As2Te2S [R-3m, #166]
functional: r2SCAN and r2SCAN+rVV10
ε(0): 217.0

AgHg3SbO6 [R-3c, #167]
functional: r²SCAN
ε(0): 11.9